First-principles data

Within PBEsol, Fe7Ni intermetallic (Cmmm) is found to have a density of states within about 0.4 eV of the Fermi level of 1.042 states/eV per atom, a spin polarisation near the Fermi level of -8.22 % and a largest spin moment on one atom of 2.460 μB.

As substituting for Ge (next to 1 Ge and 3 Sn) in SnGe3 (R3m) (1 in 21) was studied in PBEsol (remark: doubtful), where its density of states within about 0.4 eV of the Fermi level equals 0.125 states/eV per atom.

Pt at the Cu position (site 2 of 2) in Ti3Cu2Al2 intermetallic (I4mm) (25% Pt doping) was studied in r2SCAN+rVV10, where its density of states within about 0.4 eV of the Fermi level equals 0.677 states/eV per atom.

A neutral Se vacancy (site 4 of 4) in tungsten molybdenum titanium selenide WMo2TiSe8 (P-6m2) (supercell size: 36 atoms) was studied in PBE, where its density of states within about 0.4 eV of the Fermi level equals 0.192 states/eV per atom.

C at the N position (next to 1 Nb and 5 Ti) in titanium niobium nitride Ti3NbN4 (Cmmm) (25% C doping) was studied in r2SCAN, where its density of states within about 0.4 eV of the Fermi level equals 0.354 states/eV per atom.

Within r2SCAN, Li at the Ag position in Pt2ZnAg intermetallic (P4/mmm) (substituted fraction x = 1/8) is found to have a density of states within about 0.4 eV of the Fermi level of 0.385 states/eV per atom.

Within LDA, the indium gallium aluminum arsenide In2GaAl3As6 (C2/m) is found to have a density of states within about 0.4 eV of the Fermi level of 0.375 states/eV per atom.

Within LAK, Ge18SnC5 (P31m) is found to have a density of states within about 0.4 eV of the Fermi level of 0.101 states/eV per atom.

Within BLYP, Ga at the Al position (next to 4 Ag and 8 Al) in AgAl3 intermetallic (Cmmm) (substituted fraction x = 1/24) is found to have a density of states within about 0.4 eV of the Fermi level of 0.333 states/eV per atom.

Within LDA, the zirconium niobium molybdenum nitride Zr2NbMoN4 (Pmm2) is found to have a density of states within about 0.4 eV of the Fermi level of 0.386 states/eV per atom.

Within r2SCAN, Sn4Ge5Si5 (P1) is found to have a density of states within about 0.4 eV of the Fermi level of 0.024 states/eV per atom.

Within optB88-vdW, Pd at the Ni position (next to 1 Ge, 6 Ni and 6 Si) in ordered NiGe0.25Si0.75 (R3) (6.25% Pd doping) is found to have a density of states within about 0.4 eV of the Fermi level of 0.390 states/eV per atom.

Within revPBE, the zirconium titanium indium carbide ZrTiInC (P-6m2) is found to have a density of states within about 0.4 eV of the Fermi level of 0.356 states/eV per atom.

Within optB88-vdW, a neutral N interstitial in IrPtGeSi (Pmc21) (supercell size: 32 atoms) is found to have a density of states within about 0.4 eV of the Fermi level of 0.203 states/eV per atom.

Neutral antisite N on the C sublattice in HfZr2CN2 (P-3m1) (supercell size: 24 atoms) was studied in PBEsol, where its density of states within about 0.4 eV of the Fermi level equals 0.299 states/eV per atom.

Within r2SCAN, a two-dimensional crystal of WTiTeSe3 is found to have a density of states within about 0.4 eV of the Fermi level of 0.466 states/eV per atom.

In at the Mg position (site 1 of 4) in Mg6CuSn intermetallic (Amm2) (16.7% In doping) was studied in r2SCAN, where its density of states within about 0.4 eV of the Fermi level equals 0.355 states/eV per atom.

Within PBEsol, Si at the Al position in RuNiAl2 intermetallic (Fm-3m) (substituted fraction x = 1/16) is found to have a density of states within about 0.4 eV of the Fermi level of 0.398 states/eV per atom.

As at the Si position (site 1 of 4) in ordered Zr0.5Ti0.5PdSi2 (Pm) (substituted fraction x = 1/16) was studied in PBEsol, where its density of states within about 0.4 eV of the Fermi level equals 0.370 states/eV per atom.

B substituting for N (next to 3 Hf and 3 Zr) in HfZrTiN3 (P3m1) (1 in 12) was studied in SCAN, where its density of states within about 0.4 eV of the Fermi level equals 0.336 states/eV per atom.

Within r2SCAN, Ga at the Pb position in tin lead silicide Sn2PbSi (P21/m) (substituted fraction x = 1/8) is found to have a density of states within about 0.4 eV of the Fermi level of 0.172 states/eV per atom.

Within PBEsol, Mn at the Ti position in titanium niobium silicide TiNbSi4 (F222) (substituted fraction x = 1/6) is found to have a density of states within about 0.4 eV of the Fermi level of 0.343 states/eV per atom, a spin polarisation near the Fermi level of 1.69 %, a net spin moment of the cell of 1.503 μB and a largest spin moment on one atom of 1.222 μB.

Within r2SCAN, B at the C position in vanadium niobium carbide VNbC2 (P-6m2) (substituted fraction x = 1/18) is found to have a density of states within about 0.4 eV of the Fermi level of 0.661 states/eV per atom.

Within PBEsol, the hafnium cobalt ruthenium boride Hf3Co2RuB3 (Amm2) (remark: doubtful: the average over energy may be far from the value at the Fermi level itself, and can even change the other way) is found to have a density of states within about 0.4 eV of the Fermi level of 0.400 states/eV per atom.

A neutral Sr vacancy in SrAg2 intermetallic (Imma) (supercell size: 24 atoms) was studied in r2SCAN, where its density of states within about 0.4 eV of the Fermi level equals 0.336 states/eV per atom.

Within PBE, ordered Si0.625Ge0.375 (P1) is found to have a density of states within about 0.4 eV of the Fermi level of 0.141 states/eV per atom and an energy of mixing from Si and Ge in the Ia-3 structure of 22.85 meV/atom.

Neutral antisite Co on the Fe sublattice in molybdenum iron cobalt phosphide MoFeCo2P2 (P-62m) (supercell size: 36 atoms) was studied in PBE, where its density of states within about 0.4 eV of the Fermi level equals 0.762 states/eV per atom, its spin polarisation near the Fermi level equals -23.43 %, its net spin moment of the cell equals 15.68 μB and its largest spin moment on one atom equals 1.923 μB.

Within PBE+D3(BJ), In2GaAs2Sb (P-3m1) ((0001) biaxial strain ε_∥ = -0.8%, ordered-cell indexing) is found to have a density of states within about 0.4 eV of the Fermi level of 0.486 states/eV per atom.

Cd at the Al position (site 5 of 5) in ordered W0.5Mo0.5Al5 (P312) (substituted fraction x = 1/40) was studied in r2SCAN, where its density of states within about 0.4 eV of the Fermi level equals 0.184 states/eV per atom.

Within PBE, ordered Ta0.5Nb0.5N (P-6) (remark: doubtful) is found to have a density of states within about 0.4 eV of the Fermi level of 0.131 states/eV per atom.

Within PBEsol, Ge substituting for Si (7-fold site) in TiNiSi4 (R-3m) (1 in 16) is found to have a density of states within about 0.4 eV of the Fermi level of 0.354 states/eV per atom.

ordered Hf0.5Ti0.5N (P4/mmm) was studied in r2SCAN, where its density of states within about 0.4 eV of the Fermi level equals 0.399 states/eV per atom.